Calculated properties

ZrRh3(110)/AlAs(110) | r²SCAN+rVV10 (remark: this method failed a lab check: work of separation) | work of separation W_sep 3.30 J m⁻²
Cmce BaB2Se6(001) on Pnma GeSe(001) | r²SCAN+rVV10 | work of separation W_sep 0.241 J m⁻² | smallest cross-interface atomic separation 2.73 Å | interface dipole potential 0.0982 eV
Na2PtO2(001)/CaF2(110) | r²SCAN+rVV10 | work of separation W_sep 0.731 J m⁻² | smallest cross-interface atomic separation 2.18 Å | interface dipole potential 0.559 eV
Ag(110)/PrScO3(100), fit 2 | r²SCAN+rVV10 (remark: this method failed a lab check: work of separation) | work of separation W_sep 1.02 J m⁻²
P63mc ZnO(11-20) on I41/amd TiO2(112) | r²SCAN+rVV10 | work of separation W_sep 1.57 J m⁻² | smallest cross-interface atomic separation 1.90 Å | interface dipole potential -1.26 eV
P4/mbm Ta3B2(111) on P63/mmc Ru(10-10) | r²SCAN+rVV10 | work of separation W_sep 6.28 J m⁻² | smallest cross-interface atomic separation 2.07 Å | work function of Ta3B2 minus that of Ru -0.495 eV
AlAs(110)/Sr3SiO(001), fit 2 | r²SCAN+rVV10 | work of separation W_sep 1.23 J m⁻² | smallest cross-interface atomic separation 2.31 Å | interface dipole potential 2.35 eV
Hf(0001)/cubic ZnS(110) | r²SCAN+rVV10 (remark: this method failed a lab check: work of separation) | work of separation W_sep 2.38 J m⁻²
P42/mnm IrO2(100) on Fm-3m Co(110) | r²SCAN+rVV10 | work of separation W_sep 3.29 J m⁻² | smallest cross-interface atomic separation 1.83 Å | work function of IrO2 minus that of Co 1.45 eV
Ac2O3(01-11)/Rb2HgO2(101) | r²SCAN+rVV10 | work of separation W_sep 0.678 J m⁻² | smallest cross-interface atomic separation 2.64 Å | interface dipole potential 1.64 eV
Fe(110)/AlAs(110) | r²SCAN+rVV10 (remark: this method failed a lab check: work of separation) | work of separation W_sep 2.64 J m⁻²
Ti5Al2C3(0001)/Ti(0001) | r²SCAN+rVV10 | work of separation W_sep 4.73 J m⁻² | smallest cross-interface atomic separation 2.98 Å | work function of Ti5Al2C3 minus that of Ti 0.163 eV
P63/mmc Mg(0001) on P63/mmc C(0001) | r²SCAN+rVV10 | work of separation W_sep 0.280 J m⁻² | smallest cross-interface atomic separation 3.78 Å | work function of Mg minus that of C -0.431 eV
P-6m2 ZrTe(11-20) on Fm-3m CoSi2(111) | r²SCAN+rVV10 | work of separation W_sep 2.25 J m⁻² | smallest cross-interface atomic separation 2.65 Å | work function of ZrTe minus that of CoSi2 -1.53 eV
Mg2Ge(111)/PdSe(100) | r²SCAN+rVV10 | work of separation W_sep 1.40 J m⁻² | smallest cross-interface atomic separation 2.46 Å | interface dipole potential -2.17 eV
Pbam Bi2Al4O9(100) on P42/mnm SnO2(100), fit 2 | r²SCAN+rVV10 | work of separation W_sep 0.290 J m⁻² | smallest cross-interface atomic separation 2.72 Å | interface dipole potential -1.25 eV
CuAu3(111)/WC(11-20) | r²SCAN+rVV10 | work of separation W_sep 3.33 J m⁻² | smallest cross-interface atomic separation 2.14 Å | work function of CuAu3 minus that of WC 0.279 eV
ScB2(11-20)/Mo3Ga(100) | r²SCAN+rVV10 | work of separation W_sep 3.66 J m⁻² | smallest cross-interface atomic separation 2.06 Å | work function of ScB2 minus that of Mo3Ga -0.414 eV
AlAs(100)/ZnIn2Te4(100) | r²SCAN+rVV10 | work of separation W_sep 1.40 J m⁻² | smallest cross-interface atomic separation 2.40 Å | interface dipole potential 0.647 eV
ZnTe(110)/rhombohedral LaAlO3(11-20) | r²SCAN+rVV10 | work of separation W_sep 0.693 J m⁻² | smallest cross-interface atomic separation 1.97 Å | interface dipole potential 0.899 eV
Cu(111)/HfSe2(0001) | r²SCAN+rVV10 (remark: this method failed a lab check: work of separation) | work of separation W_sep 0.887 J m⁻²
Ag(111)/Te(10-10) | r²SCAN+rVV10 (remark: this method failed a lab check: work of separation) | work of separation W_sep 0.853 J m⁻²
AlAs(110)/MoSe2(0001), fit 2 | r²SCAN+rVV10 | work of separation W_sep 0.253 J m⁻² | smallest cross-interface atomic separation 3.56 Å | interface dipole potential -0.0389 eV
WC(10-11)/Ni2Si(100) | r²SCAN+rVV10 | work of separation W_sep 4.56 J m⁻² | smallest cross-interface atomic separation 1.90 Å | work function of WC minus that of Ni2Si -0.645 eV